Formula; Space group; Case; Method; E_f [eV]
Ag-Zn-Al compound Ag₂Zn₅Al; I4/mmm; neutral silver-on-aluminum antisite defect (Ag_Al), 32 atoms per supercell, pure elements as reference; GGA-PBEsol; -0.37
lanthanum rhodium palladium germanide (La₂RhPdGe₄); Pm; neutral lanthanum vacancy (V_La) (next to 10 Ge, 4 Pd and 1 Rh), 32 atoms per supercell, pure elements as reference; r²SCAN; 4.80
thallium palladium bromide (Tl₂PdBr₄); P4/mmm; neutral palladium vacancy (V_Pd), 28 atoms per supercell, pure elements as reference; r²SCAN; 2.61
ZnNaSO₄F; C2/c; neutral sulfur vacancy (V_S), 32 atoms per supercell, pure elements as reference; r²SCAN; 14.11